According to HSE06 on r2SCAN geometries, an O atom (neighbours Zn at 1.83 Å (which has 3 O), Zn at 1.86 Å (4 O), Zn at 1.91 Å (4 O); 2.89 Å from the defect) at an O vacancy (charge +2; the missing O was bonded to 1 In, 1 Ga and 1 Zn; nearest metals Zn at 2.2 Å, Ga at 3.0 Å, Zn at 3.4 Å, In at 3.4 Å and Zn at 3.4 Å) in low-density non-crystalline InGaZnO₄ (mass density 5.24 g/cm³) (remark: such values missed their lab check; a learned potential made the glass; the structure isn't a minimum in HSE06; includes a lasting rearrangement of the glass) has a ¹⁷O quadrupole coupling C_Q (eQV_zz/h) of 4.61 MHz and a η (EFG) of 0.31.
At the HSE06 on r2SCAN geometries level, an O atom (bonded to 2 In, 1 Ga and 1 Zn; 2.97 Å from the defect) at an O vacancy (charge 0; the missing O was bonded to 1 In, 1 Ga and 2 Zn; nearest metals In at 1.5 Å, Zn at 2.2 Å, Zn at 2.3 Å, Ga at 2.7 Å and Zn at 3.5 Å) in amorphous InGaZnO_x (In/Ga/Zn molar ratio 1/1/2) (remark: such values missed their lab check; a learned potential made the glass) shows a ¹⁷O quadrupole coupling C_Q (eQV_zz/h) of -4.21 MHz.